First-principles data

Task: estimate the DFT-r2SCAN result for cubic AlRu (Pm-3m) (tensile loading in the [210] direction, uniaxial stress state) (remark: not checked against measurements; approximate; only a few wavevectors were tested).
Answer: Cauchy stress at the first lattice instability (soft-phonon type) 29.7 GPa and critical engineering tensile strain ε_c for the first lattice instability 16.6 %